Calculated properties

Calculations on an O atom (neighbours Zn at 2.02 Å (which has 5 O), Zn at 2.05 Å (5 O), In at 2.20 Å (6 O), In at 2.26 Å (5 O)) in amorphous In-Zn-O with In:Zn = 1:5 (sample 2, generated by quenching, no defect introduced, smeared by 1 eV, energy axis anchored to the peak position measured for ZnO) with r2SCAN with half a core hole (remark: such values missed their lab check; a learned potential made the glass) yield an onset of the O K-edge absorption (where the cross-section reaches 0.25 Mb) of 531.11 eV, a centroid of the O K-edge absorption (over 528 to 548 eV) of 538.51 eV, a peak energy of the O K-edge absorption (1st of 2 peaks) of 534.2 eV and a peak energy of the O K-edge absorption (2nd of 2 peaks) of 539.2 eV.
Calculations on an O atom (neighbours Ga at 1.83 Å (which has 4 O), Zn at 1.93 Å (4 O), Zn at 1.95 Å (4 O)) in InGaZnO₄ in a low-density amorphous state at 5.24 g/cm³ (sample 8, generated by quenching, no defect introduced, smeared by 1 eV, energy axis anchored to the peak position measured for ZnO) with r2SCAN with half a core hole (remark: such values missed their lab check; a learned potential made the glass) yield an onset of the O K-edge absorption (where the cross-section reaches 0.25 Mb) of 532.48 eV, a centroid of the O K-edge absorption (over 528 to 548 eV) of 538.98 eV, a peak energy of the O K-edge absorption (1st of 2 peaks) of 535.0 eV and a peak energy of the O K-edge absorption (2nd of 2 peaks) of 546.0 eV.